OFR2 gives Cu$_3$AlS$_4$ (space group I$\bar{4}$2m, no. 121) (remark: doubtful: the average over energy may be far from the value at the Fermi level itself, and can even change the other way) a density of electronic states g(E) within roughly 0.2 eV on either side of the Fermi level of 0.712 states/eV per atom.
PBEsol gives RhPt3Pd2 (space group P4/mmm) a density of electronic states g(E) within roughly 0.2 eV on either side of the Fermi level of 1.831 states/eV per atom.
LDA (VWN) predicts that Y$_2$Pt$_4$ZnPb$_3$ (space group P$\bar{4}$m2, no. 115) has a density of electronic states g(E) within roughly 0.2 eV on either side of the Fermi level of 0.549 states/eV per atom.
r2SCAN+SOC gives SrCaPd2Sn4Si2 (space group C2) a density of electronic states g(E) within roughly 0.2 eV on either side of the Fermi level of 0.333 states/eV per atom.
r2SCAN+D4 predicts that KGaOSe (space group Pmm2, no. 25) has a density of electronic states g(E) within roughly 0.2 eV on either side of the Fermi level of 0.144 states/eV per atom.
LDA gives Pr$_2$ZnSi (space group P4/mmm, no. 123) (remark: doubtful) a density of electronic states g(E) within roughly 0.2 eV on either side of the Fermi level of 5.404 states/eV per atom.
OFR2 gives Mg$_6$SnAl (space group P4/mmm, no. 123) (in the unit cell of Mg$_6$GaAl) a density of electronic states g(E) within roughly 0.2 eV on either side of the Fermi level of 0.400 states/eV per atom.
r2SCAN gives TiVCSi (space group P-3m1) (-2.4% uniaxial strain along [0001]) a density of electronic states g(E) within roughly 0.2 eV on either side of the Fermi level of 0.433 states/eV per atom, an E$_{strain}$ of 6.319 meV/atom and a tension-positive uniaxial stress of -7.155 GPa.